Simulation summary

transition-state theory on rev-vdW-DF2//r²SCAN+rVV10 predicts that the reaction HfCp2Me2 → HfC11H13* + CH3* (HfCp2Me2 = bis(cyclopentadienyl)dimethylhafnium) on bare Cu(111) slab (10 Pa gas pressure, 0.88 nm² cell) (remark: this method missed its lab check on sticking probabilities; crowded by its periodic images; from a constrained structure, not a true saddle; the product can fall back, so it assumes a further step that takes 1 s; with estimated vibrations) has a log10 of the net rate per site in s⁻¹, ignoring competing reactions (150 °C) of -9.0, a log10 of the net rate per site in s⁻¹, ignoring competing reactions (250 °C) of -10.0, a log10 of the net rate per site in s⁻¹, ignoring competing reactions (350 °C) of -10.7 and a log10 of the net rate per site in s⁻¹, ignoring competing reactions (450 °C) of -11.1.

r²SCAN+rVV10 gives an Al-on-In substitution (Al$_\text{In}$) in zinc-blende indium antimonide a Bader charge of the Al atom (defect charge 0) of 1.77 e.

CCSD(T)//ωB97X-D3(BJ) predicts that the gas-phase dissociative ionization e⁻ + c-C4H6F2 → C4H6F (SMILES F[C]1CCC1) + F⁺ + 2 e⁻ (parent molecule: 1,1-difluorocyclobutane) has a thermochemical threshold energy at 0 K of 22.56 eV.

RPBE//rev-vdW-DF2 gives CH$_3$C(C)CHC(C)CH$_3$ on CN-precovered Ru(0001) (2.0 CN/nm²) (in-plane cell area 1.02 nm²) (remark: the same calculation in rev-vdW-DF2 missed its lab check on clean surfaces) a formation energy (against CH4(g) and H2(g)) of 7.27 eV and a change in adsorption energy from the clean surface (positive if weaker) of 0.13 eV.

RPBE//r²SCAN+rVV10 gives the reaction AsH3(g) + CH3* → AsH2* + CH4(g) (exchange with a surface group; the molecule's H atom bonds to the surface group's C atom, and the rest of the molecule stays on the surface) at a surface Ga atom on otherwise clean GaAs(110) surface (neighbouring As site occupied by H, cell area 1.35 nm²) (remark: not checked against measurements; the barrier may be largely the molecule's release from another site) an activation barrier (from the adsorbed state) of 1.71 eV, a transition-state energy (relative to the separated reactants) of 1.65 eV and a reverse barrier (from the adsorbed products) of 2.03 eV.

hybrid DFT (HSE06) gives interstitial H near the Si$_{0.75}$Ge$_{0.25}$/Si(001) interface, with the Si$_{0.75}$Ge$_{0.25}$ pseudomorphic (1.3 Å into the Si$_{0.75}$Ge$_{0.25}$ from interface 1, 2 Si neighbours at charge +1, 1 Si at charge -1) (remark: one site in one model; its depth differs with its charge; this method missed its lab check) a transition level above valence band of Si0.75Ge0.25 (+1/-1) of 0.51 eV, a transition level below conduction band of Si0.75Ge0.25 (+1/-1) of 0.40 eV, a transition level above valence band of Si (+1/-1) of 0.77 eV and a transition level below conduction band of Si (+1/-1) of 0.35 eV.

PBE0-D3(BJ) predicts that the gas-phase reaction Hf(NEt2)4 → Hf(NHEt)(NEt2)3 + C2H4 (remark: not checked against measurements) has a reaction enthalpy at 298 K of 86.5 kJ/mol and a reaction entropy at 298 K and 1 bar of 165 J/(mol K).

DFT (r2SCAN) predicts that an In atom (bonded to 5 O and 1 H; to 6 O without the defect; 2.01 Å from the defect) at an O vacancy holding one H (charge -1; as H on metal; the missing O was bonded to 2 In and 2 Zn; nearest metals Zn at 2.0 Å, In at 2.3 Å, In at 2.4 Å, Ga at 2.5 Å and Zn at 2.6 Å) in a-In–Ga–Zn–O with cation ratio In:Ga:Zn = 3:1:1 (remark: such values missed their lab check, which had only other elements; a learned potential made the glass; it may ionize in a larger cell; metals trap two of the electrons, and in HSE06 such forms are almost never as stable as charge +1) has a quadrupole coupling C_Q of ¹¹⁵In of 162 MHz and a field-gradient asymmetry η of 0.84.

LAK predicts that kingstonite (Rh$_3$S$_4$) (at the r2SCAN equilibrium geometry, lattice constants ordered c < a < b) has a product ρλ of resistivity and mean free path (constant mean free path, from the conductivity's mean over directions) of 67.3 ×10⁻¹⁶ Ω m².

optB86b-vdW on r²SCAN geometries gives a Pt-on-W substitution (Pt$_\text{W}$) in WSi$_2$ (tungsten disilicide) in No. 139 (Δμ$_i$ ≤ 0 and vacancy E$_f$ ≥ 0 as the only bounds on the rich limits, no limits from other compounds) (remark: not checked against measurements; may not be converged with the cell's size) a solution energy (W-rich, Pt from bulk Pt) of 1.85 eV and a solution energy (Si-rich, Pt from bulk Pt) of 0.93 eV.

rev-vdW-DF2 on r²SCAN+rVV10 geometries predicts that the reaction Si-H + NH3 → Si-NH2 + H2 of one molecule with one Si-H bond in a-SiCN:H with 39 at.% H (modeled as Si$_{36}$N$_{22}$C$_{28}$H$_{54}$) (avg. over 3 typical bond sites) (remark: the same calculation in r2SCAN+rVV10 missed its lab check on reaction energies; the glass is a bond-switching model; at some sites it includes a lasting rearrangement of the glass) has a reaction energy (from the free gas and the empty glass, with the by-product removed to the gas, negative if favourable) of -0.37 eV.

hybrid DFT (HSE06) gives Ti$_\text{i}$ migration in α-gallium nitride (path: the lowest for long-range travel within one plane, charge +2) (remark: a change of spin could lower the barrier; the supercell may bias an open shell's anisotropy; not checked against measurements) a slope of the migration barrier with tensile biaxial strain in the (001) plane of -80 meV/%, a slope of the migration barrier with tensile strain under uniaxial stress along [100] (minimum over orientations) of -94 meV/% and a slope of the migration barrier with tensile strain under uniaxial stress along [100] (maximum over orientations) of 50 meV/%.

DFT (r2SCAN) predicts that an O atom (bonded to 1 In and 3 Zn at 1.93 to 2.11 Å) in a-In–Ga–Zn–O with cation ratio In:Ga:Zn = 2:1:3 (pristine, quenched model 2) (remark: such values missed their lab check; a learned potential made the glass) has a quadrupole coupling C_Q of ¹⁷O of -2.95 MHz and a field-gradient asymmetry η of 0.83.

ωB97X-D3(BJ) gives gaseous GeOCl (name: chlorooxogermanium) a Ge-O distance of 1.658 Å, a Ge-Cl distance of 2.158 Å and a Cl-Ge-O angle of 119 degrees.

RPBE//rev-vdW-DF2 predicts that CH$_3$NC* dissociation to CH$_2$NC* + H* on the CoSi(100) surface exposing both Co and Si has an activation barrier from the adsorbed reactant of 1.44 eV.

transition-state theory on optB88-vdW//r²SCAN+rVV10 predicts that the reaction O-H* + Mo(NtBu)2(NMe2)2 → O-Mo(NtBu)2(NMe2)* + HNMe2 (Mo(NtBu)2(NMe2)2 = bis(tert-butylimido)bis(dimethylamido)molybdenum) on methylated amorphous SiO2 (a model of SiOCH), with 2.8 Si-CH3 and 1.4 OH per nm² (1.45 nm² cell, gas at 10 Pa) (remark: not checked against measurements; one patch of a glass that a learned potential made; the slab may have a lower form) has a Arrhenius activation energy of desorption of the gaseous product (250 °C) of 0.80 eV and a log10 of the rate constant of desorption of the gaseous product in s⁻¹ (250 °C) of 10.5.